| Formula | Space group | Case | Functional | Remark | Result |
|---|---|---|---|---|---|
| amorphous In-Ga-Zn oxide (In:Ga:Zn = 1:1:2) | - | O atom (bonded to 1 Ga and 2 Zn; 3.00 Å from the defect) at interstitial H (charge +1; as a hydroxyl; nearest metals In at 2.5 Å, Zn at 2.5 Å, Zn at 2.5 Å, Ga at 2.9 Å and In at 3.2 Å) | LAK on r2SCAN geometries | such values missed their lab check; a learned potential made the glass | ¹⁷O NMR quadrupolar coupling parameter C_Q 3.95 MHz |
| a free-standing (101) film of 6 cation layers cut from polar orthorhombic (Pca21) Hf0.5Zr0.5O2 | - | polar axis c, Hf and Zr in alternate planes, with 1 × (OH⁻ added on the positive face and H⁺ added on the negative face) per 37 Å² cell | one-shot HSE06 on r2SCAN+rVV10 orbitals and geometries | not checked against measurements; sensitive to the arrangement of H; the k-mesh can miss a band edge | ionization potential of the positively poled surface 6.98 eV; E_vac − E_VBM at the negative polar surface 6.95 eV; Eea (positively polarised face) 1.44 eV; electron affinity (negative polarization face) 1.40 eV; calculated Eg (counting any surface states) 5.54 eV |
| tetragonal Al3 Ti1 | I4/mmm | Na replacing Ti, rich conditions defined by equilibrium with the elemental solids or by vacancy formation energies falling to zero, other intermetallic or compound phases disregarded | optB86b-vdW on r2SCAN geometries | not checked against measurements | Na impurity formation energy in the Ti-rich limit, referenced to bulk Na 2.75 eV; Na impurity formation energy in the Al-rich limit, referenced to bulk Na 1.14 eV |
| wurtzite AlN | - | K replacing Al, direction-averaged, q = -2, n_def = 1e20 cm⁻³, carrier-phonon scattering not included | HSE06 (partly with r2SCAN force constants) + T-matrix and Boltzmann transport | the same calculation in r2SCAN missed its lab check on dopants that give free carriers; the defect's scattering is probably a little low | relative lowering of the 300 K lattice thermal conductivity 64 %; increase in inverse thermal conductivity at room temperature 5.2 m K/kW |
| low-density a-InGaZnO₄ model with ρ = 4.75 g·cm⁻³ | - | O atom (neighbours Ga at 1.89 Å (which has 4 O), Ga at 1.90 Å (4 O), In at 2.15 Å (5 O)), quenched structure 2, no defects, broadening of 1 eV, energy axis shifted so the ZnO peak matches experiment | r2SCAN with a full core hole | not checked against measurements; a learned potential made the glass | X-ray absorption cross-section σ at O K-edge peak 1 of 3 1.18 Mb; O K-edge XAS peak cross-section (peak 2 of 3) 0.99 Mb; σ_peak (O K-edge XAS, peak 3 of 3) 0.77 Mb |
| tetragonal Hf1 O4 Si1 | I4₁/amd | B interstitial, in the lowest-energy configuration along its migration path | HSE | a rival form or path lies close; not checked against measurements | lowest of the three principal elastic dipole components, charge -1, Fermi level pinned to the VBM (positive = lattice dilation) 8.3 eV; intermediate principal value of the force dipole tensor (elastic dipole, positive for dilation of the crystal) in the -1 charge state, EF at the valence band top 20.7 eV; largest principal value of the elastic dipole tensor in charge state -1 with the Fermi level at the VBM (positive for lattice expansion) 31.3 eV |
| 4H-SiC | - | Cl replacing C adjacent to the H interstitial, 4H polytype, charge +1, spin 1/2, on the quasi-cubic site of C, about C1 symmetry, nucleus: Si with 4 C at 1.89 to 1.90 Å and 1 Si at 2.61 Å, 2.61 Å from the atom with the most spin | PBEsol on HSE06 geometries | - | integrated spin magnetization in the atom's Voronoi volume 0.061 electrons |
| bare W(110) | - | reaction Mo(C6H6)2 → C12H11Mo* + H* (by C-H scission) at a full inhibitor layer of acetylacetone (enol) (bound by Hacac → C5H7O2* + ½ H2; 2.7 per nm²), 1.48 nm² cell | r2SCAN+rVV10 | not checked against measurements; a structure isn't fully relaxed | ΔE, separated reactants → adsorbed products 1.98 eV |
| O interstitial in amorphous In-Ga-Zn-O (In:Ga:Zn = 10:1:1) | - | peroxo site (q = 0 geometry), O(1)–In 2.09/2.24 Å, O(2)–Zn 2.06 Å, O(2)–In 2.14 Å, EF = E_CBM, vs. ½O₂ | HISS | a learned potential made the glass; not checked against measurements, and a related check on crystals missed; one site in one model | defect formation energy, q = 0 0.74 eV; defect formation energy, q = -2 -1.67 eV |
| Si(100)-2×1 saturated with one NH₂ and one H per dimer (NH₂ groups aligned on one side of the row) | - | band of the antisymmetric N-H stretch of weakly hydrogen-bonded NH2 bonded to Si (one mode per cell) at the reacting site after the step N-H* + MoO2Cl2 → N-MoO2Cl* + HCl, 1.2 nm² surface cell | rev-vdW-DF2 | not checked against measurements; the product may have lower forms | surface-normal component of the infrared intensity per cell 0.6 km/mol |
| amorphous Si₃₆N₂₂C₂₈H₅₄ (SiCN:H, [H] = 39 at.%) | - | reaction Si-C + H2 → Si-H + H-C of one molecule with one Si-C bond, scissile bond of 1.95 Å chosen to give a low-energy transition structure, attacked Si center bearing 2 N and 2 C, departing C bearing 1 H and 3 Si, angled 85°, 108° and 122° from that bond | transition-state theory on r2SCAN+rVV10 | not checked against measurements; the glass is a bond-switching model; no tunnelling or back reaction | log₁₀(k0/s⁻¹) at 25 °C, with the zero-point term absorbed into the prefactor k0 10.6; decadic logarithm of the rate coefficient in s⁻¹ for a molecule in the site neighbouring the bond at 400 °C -4.1; log10 per-bond rate (s⁻¹, equilibrated with 1 bar of gas, 400 °C) -7.0; log₁₀(k0/s⁻¹) at 400 °C, with the zero-point term absorbed into the prefactor k0 10.6; decadic logarithm of the rate coefficient in s⁻¹ for a molecule in the site neighbouring the bond at 900 °C 2.1; log10 per-bond rate (s⁻¹, equilibrated with 1 bar of gas, 900 °C) -0.8 |
| MoCp(CO)2(NO) adsorbed on Mo(110) precovered with 4.6 H per nm² | - | 1.75 nm² cell | r2SCAN+rVV10//rev-vdW-DF2 | the same calculation in rev-vdW-DF2 missed its lab check on clean surfaces; an adsorbed state may be short-lived; it may split as it lands | change in adsorbate binding energy from the clean surface (positive = weakened, negative = strengthened) 0.04 eV |
| pair of neutral Sc and Pb atoms in vacuum | - | best candidate found for the electronic ground state | scalar-relativistic r2SCAN | - | gap from the lowest to the next electron configuration found with the atoms 1.4 Å apart 0.35 eV; gap from the lowest to the next electron configuration found with the atoms 1.5 Å apart 0.19 eV; gap from the lowest to the next electron configuration found with the atoms 1.6 Å apart 0.61 eV; gap from the lowest to the next electron configuration found with the atoms 1.8 Å apart 0.96 eV; gap from the lowest to the next electron configuration found with the atoms 2 Å apart 0.54 eV; gap from the lowest to the next electron configuration found with the atoms 2.2 Å apart 0.07 eV |
| gas-phase reaction Al(allyl)3 → Al(allyl)2 + allyl | - | - | ωB97M(2)//PBE0-D3(BJ) | not checked against measurements | BDE at 298 K 274.2 kJ/mol |
| SiPh(OMe)3 adsorbed on hydroxylated monoclinic HfO2(-111), with 2.3 terminal OH and 2.3 bridging OH per nm² | - | coverage 0.76 per nm², intact | r2SCAN+rVV10 | - | distortion energy of the surface on adsorption 0.53 eV; adsorbate deformation energy 1.87 eV; adsorbate-surface interaction energy relative to the deformed fragments -4.70 eV; change in nonlocal dispersion energy on adsorption -0.93 eV |
| (010) surface of fluorinated β-Ga₂O₃, 11.6 F atoms/nm² | - | reaction Ga* + 3 F* + CH4(g) → Ga vacancy + GaF2(CH3)(g) + HF(g) at a top Ga atom (originally bonded to 3 F and 2 O), 1.37 nm² supercell | ωB97M-V//r2SCAN+rVV10 | r2SCAN+rVV10 missed its lab check on which materials etch; the surface is metastable, as it has a lower form | overall ΔE per removed atom 5.39 eV |